r2SCAN gives Ta2NbGa [P4/mmm, tetragonal] a DOS at EF of 0.41 per eV per atom.